Computed values

At the HSE level, an arsenic-for-aluminum substitution in sapphire (Al2O3) (defect charge +1, electron spin 1/2, point symmetry ~C3) (remark: this charge is never the stable one) shows a net spin on all the Al atoms of 0.01 electrons, a net spin on all the As atoms of 0.28 electrons and a net spin on all the O atoms of 0.70 electrons.